r²SCAN+rVV10 run on originally adsorbate-free amorphous HfO2 following an uptake of 0.8 HCl per nm², in-plane supercell area: 1.20 nm2 (remark: from a provisional projection; one patch of a glass that a learned potential made) finished: baseline mean ICOHP per surviving Hf–O back bond, prior to modification, surface Hf that goes on to bond 1 added Cl = -5.54 eV, final-state average ICOHP of the unbroken back bonds to O of surface Hf atoms having 1 added Cl neighbors = -4.60 eV
r²SCAN+rVV10 run on OH-terminated amorphous InGaZnO4 (restructured, HCl uptake of 6.9 molecules nm⁻²), in-plane supercell area: 1.16 nm2 (remark: a rebuilt layer, which a real surface needn't reach; from a provisional projection; one patch of a glass that a learned potential made) finished: baseline mean ICOHP per surviving Zn–O back bond, prior to modification, surface Zn that goes on to bond 1 added Cl = -1.66 eV, final-state average ICOHP of the unbroken back bonds to O of surface Zn atoms having 1 added Cl neighbors = -1.62 eV
r²SCAN+rVV10 run on Cl-substituted anatase TiO2(101), with 2.6 O/nm² of the initially bare surface replaced by 2 Cl per O, in-plane supercell area: 1.16 nm2 (remark: from a provisional projection) finished: baseline mean ICOHP per surviving Ti–O back bond, prior to modification, surface Ti that goes on to bond 1 added Cl = -4.33 eV, final-state average ICOHP of the unbroken back bonds to O of surface Ti atoms having 1 added Cl neighbors = -4.37 eV
r²SCAN+rVV10 run on rearranged amorphous SiO2 surface with free OH at an adsorbed HF coverage of 5.5 nm⁻², in-plane supercell area: 1.45 nm2 (remark: a rebuilt layer, which a real surface needn't reach; from a provisional projection; one patch of a glass that a learned potential made) finished: baseline mean ICOHP per surviving Si–O back bond, prior to modification, surface Si that goes on to bond 1 added F = -8.66 eV, final-state average ICOHP of the unbroken back bonds to O of surface Si atoms having 1 added F neighbors = -9.29 eV